DFT results

DFT (r2SCAN) run on As₃CsMn₄ (space group P4/mmm, #123) finished: V/N = 23.8 Å³/atom
DFT (r2SCAN) run on Ca₄Ir (space group Fd3̄m, #227) finished: V/N = 41.6 Å³/atom
DFT (r2SCAN) run on NaNbSi2O6 (space group C2/c) finished: V/N = 11.0 Å³/atom
DFT (PBE) run on Gd₃Mg₂Na₃S₈ (space group C2, #5) finished: V/N = 21.8 Å³/atom